First-principles data

organosilicate glass (SiCOH) with CH3/Si = 1 (Si$_{22}$C$_{22}$O$_{33}$H$_{66}$ model), one NH3 molecule, most favorable site in one cell, center to nearest glass atom 1.94 Å before insertion, shortest contact after insertion 2.29 Å for H–H by r²SCAN on r²SCAN+rVV10 geometries (remark: not checked against measurements; the glass is a bond-switching model) -> E$_{sol}$ (vs. free gas, < 0 if bound) -0.18 eV
rutile TiO2 with 1 Ge for Ti in 8 formula units, (110) film clamped to the lattice of RuO2, space group Cm, the ideal rutile cell's axes a ≤ b, single domain at 0 K and fixed strain by r²SCAN+rVV10 with PBEsol's Born charges and ε∞ (remark: this method missed its lab check; for one orientation of the dopants; the cell is polar, so this may be a frozen ferroelectric's response; undoped rutile TiO2 comes out much too soft) -> out-of-plane differential permittivity averaged over fields from −1 to +1 MV/cm 143, electric-field-induced polarisation at 1 MV/cm along the stiffer of the two film-normal directions 10.37 μC/cm², out-of-plane energy storage density at 1 MV/cm (stiffer polarity) 4.67 J/cm³
amorphous In-Ga-O with In:Ga = 1:2, O atom (neighbours Ga at 1.81 Å (which has 4 O), In at 2.05 Å (6 O), In at 2.09 Å (3 O); 3.72 Å from the defect) at an O vacancy holding one H (charge 0; as H on metal; the missing O was bonded to 2 In and 1 Ga; nearest metals Ga at 1.8 Å, In at 2.2 Å, In at 2.3 Å, Ga at 3.0 Å and Ga at 3.4 Å) by DFT (r2SCAN) (remark: not checked against measurements; a learned potential made the glass; this form is never the stable one in HSE06) -> oxygen-17 isotropic hyperfine coupling (HFC) -71.0 MHz, principal value of A(¹⁷O) with the smallest magnitude -57.0 MHz, oxygen-17 principal hyperfine parameter A of intermediate magnitude -57.0 MHz, principal value of A(¹⁷O) with the largest magnitude -98.0 MHz
Hf$_{0.5}$Zr$_{0.5}$O$_2$:Sc (6.25 cat%) in the monoclinic P21/c phase with compensating V_O on 1.56% of sites, fully relaxed Hf$_{15}$Zr$_{15}$Sc$_2$O$_{63}$ supercell, one special quasi-random structure by DFT-LDA (remark: not checked against measurements) -> energy above the polar orthorhombic phase (Pca2_1) -43.3 meV per formula unit